revPBE+D3(BJ) run on ordered InSb0.25P0.75 (#215) finished: Voigt–Reuss–Hill shear modulus = 26.18 GPa, modulus of elasticity (Hill average) = 68.43 GPa, highest Γ-point phonon frequency of the simulation cell = 305.2 cm-1, E_mix (ref. InSb and InP, both F-43m) = 39.09 meV/atom, Voigt-Reuss-Hill Poisson ratio ν_VRH = 0.307, empirical Vickers hardness estimate = 3.954 GPa
SevenNet-0 (machine-learned potential) run on GeSi13 (R3m) finished: Voigt–Reuss–Hill shear modulus = 47.23 GPa, modulus of elasticity (Hill average) = 121.2 GPa, c11 = 160.3 GPa, c12 = 62.27 GPa, c13 = 57.28 GPa, c33 = 161.8 GPa
SevenNet-l3i5 (machine-learned potential) run on Tl2FeGeTe4 (#121) finished: Voigt–Reuss–Hill shear modulus = 7.80 GPa, modulus of elasticity (Hill average) = 20.69 GPa, c11 = 27.84 GPa, c12 = 18.15 GPa, c13 = 11.82 GPa, c33 = 40.60 GPa
PBE run on ordered In0.25Ga0.75Sb (#38) (remark: doubtful) finished: Voigt–Reuss–Hill shear modulus = 24.32 GPa, modulus of elasticity (Hill average) = 61.48 GPa, Voigt-Reuss-Hill Poisson ratio ν_VRH = 0.264, empirical Vickers hardness estimate = 3.673 GPa